Calculated properties

| formula | symmetry | case | functional | remark | result |
|---|---|---|---|---|---|
| monoclinic hafnium oxide | P2₁/c, no. 14 | defect pair of Al substituting for Hf and Al substituting for Hf, total magnetization (μB): 1 for q = -1, 0 for q = -2, metastable minimum for q = -2 | DD-r2SCAN | one charge is never the lowest (negative U); one vibration describes it poorly; the carrier changes its orbital on the way; the host also self-traps holes; from an extrapolated curve; such barriers missed their lab check, and real ones can be far lower | classical hole-capture energy barrier from the crossing of the configuration-coordinate curves, initial charge -2 0.00 eV |
| densified amorphous SiO2 | - | reaction Si-O + NH3 → Si-NH2 + H-O of one molecule with one Si-O bond, mean over 3 typical bonds | PBE0-D3(BJ) on r2SCAN+rVV10 geometries | barely checked against measurements; the glass is a bond-switching model; probably about 0.2 eV too low, to judge by coupled cluster on molecules; at some sites the attacked bond doesn't fully break; at some sites a higher saddle may lie on the way | reaction barrier measured from the free molecule and the empty glass 2.44 eV |
| substitutional Pt on the Ti site in amorphous Ti₃₅Al₁₅N₅₀ | - | avg. over sites | PBEsol on r2SCAN geometries | not checked against measurements; a learned potential made the glass; sites were chosen for an easy hop of the host's atom | jump barrier into an adjacent titanium vacancy 1.00 eV |
| subsurface interstitial H under the Si-terminated ZrSi2(021) surface | - | axes c < a < b, 1.6 H atoms/nm², most stable site 2.58 to 5.16 Å deep | rev-vdW-DF2 | - | lowest of the three vibrational frequencies of H (host atoms fixed) 635 cm-1; wavenumber ν̃ of the second highest of three localised hydrogen vibrations in a static lattice 1152 cm-1; H local vibrational mode (LVM) frequency, highest of three, host frozen 1229 cm-1 |